Task: estimate the PBEsol result for Li6RhH8 (Fm-3m).
Answer: shear modulus of elasticity 32 GPa and Young modulus 74 GPa

Task: estimate the PBEsol result for DyScRhAg (F-43m).
Answer: shear modulus of elasticity 26 GPa and Young modulus 72 GPa

Task: estimate the r²SCAN result for RhP2 (Pbca).
Answer: shear modulus of elasticity 121 GPa and Young modulus 296 GPa

Task: estimate the r²SCAN result for Na7Sr8Mg9 (P-3m1).
Answer: shear modulus of elasticity 10 GPa and Young modulus 26 GPa

Q: What does r²SCAN give for TaWC2 (Imm2)?
A: The shear modulus of elasticity is 222 GPa and the Young modulus is 548 GPa.

Task: estimate the r²SCAN result for Sc4AsSe3 (R-3m).
Answer: shear modulus of elasticity 55 GPa and Young modulus 136 GPa

Q: What does r2SCAN+U give for NaPb2Mg2V3O12 (I4_1/acd)?
A: The shear modulus of elasticity is 48 GPa and the Young modulus is 124 GPa.

Task: estimate the r²SCAN result for Sc3O4 (Fd-3m).
Answer: shear modulus of elasticity 59 GPa and Young modulus 158 GPa

Task: estimate the r²SCAN result for RhH3 (R-3c).
Answer: shear modulus of elasticity 45 GPa and Young modulus 114 GPa

Q: What does r2SCAN+U give for Mn3HF5 (Cmmm)?
A: The shear modulus of elasticity is 29 GPa and the Young modulus is 78 GPa.

Q: What does r²SCAN give for Ba3Al2O5Te (P2_13)?
A: The shear modulus of elasticity is 34 GPa and the Young modulus is 88 GPa.

Q: What does r2SCAN+U give for Bi2MnHfO6 (R3)?
A: The shear modulus of elasticity is 20 GPa and the Young modulus is 57 GPa.

Task: estimate the r²SCAN result for CaHfNi2Sb2 (I-42d).
Answer: shear modulus of elasticity 64 GPa and Young modulus 157 GPa

Task: estimate the r2SCAN+rVV10 result for CsRbCdSnTe4 (I222).
Answer: shear modulus of elasticity 11 GPa and Young modulus 28 GPa

Q: What does r²SCAN give for NdZrCrB6 (Pbam)?
A: The shear modulus of elasticity is 208 GPa and the Young modulus is 470 GPa.

Task: estimate the r²SCAN result for CaAs2O6 (P6_3/mcm).
Answer: shear modulus of elasticity 68 GPa and Young modulus 174 GPa